DFT results

ordered Cd2Sn0.5Ge0.5O4 (C2/m), +1.5% biaxial strain in the (010) plane by HSE06 → theoretical band gap 1.83 eV
bismoclite (BiOCl) by HSE06+D3 → theoretical band gap 3.60 eV [lab value: band gap 3.19 eV (indirect)]